Calculated properties

BEEF-vdW gives N_C (next to 6 Zr) in trigonal HfZr3Al2C2 (P3m1) (1 in 8) (remark: doubtful: it includes the strain energy of another functional's geometry) a substitution energy of -1.7 eV.

HSE06 gives Au_Ni in monoclinic Ni2VPO7 (Cm) (1 in 6) a substitution energy of 4.3 eV.

HSE06 predicts that Pt_Sn in rock-salt SnTe (Fm-3m) (1 in 16) (remark: doubtful: it includes the strain energy of another functional's geometry) has a substitution energy of 1.3 eV.

PET-MAD-S 1.6 (machine-learned potential) predicts that P_S (4-fold site) in rhombohedral Rh3S8 (R-3) (1 in 24) has a substitution energy of -1.0 eV.

r²SCAN+rVV10 gives Zn_Ga in a sheet of In3GaSe3S (1 in 4) a substitution energy of 0.8 eV.

r²SCAN+D3(BJ)-ATM gives Br_Se in tetragonal Cs2NbSeCl5 (I4mm) (1 in 4) a substitution energy of -0.9 eV.

PET-MAD-S 1.6 (machine-learned potential) gives Al substituting for Ge (next to 4 Co) in Sr2RuCo3Ge4 (C222) (1 in 12) a substitution energy of 0.6 eV.

r²SCAN+D3(BJ)-ATM predicts that Y_Ca in orthorhombic Ca2SiS4 (Fddd) (1 in 8) (remark: doubtful: it includes the strain energy of another functional's geometry) has a substitution energy of 1.1 eV.

PBEsol predicts that Ni_Ir (next to 10 Ir and 2 Ti) in cubic TiIr7 (Fm-3m) (1 in 28) has a substitution energy of 0.2 eV.

PBEsol predicts that P_As in monoclinic MgPd7Sb2As2 (C2/m) (1 in 8) has a substitution energy of -0.4 eV.

r²SCAN+rVV10+SOC gives Sb substituting for Sn (site 1 of 2) in HfSn2Pt2S10 (P3m1) (1 in 6) a substitution energy of 1.3 eV.

MACE-MPA-0 (machine-learned potential) predicts that P_Se (next to 1 Cd, 1 Mg and 2 Zn) in monoclinic MgCdZn2Se4 (Cm) (1 in 16) has a substitution energy of 1.4 eV.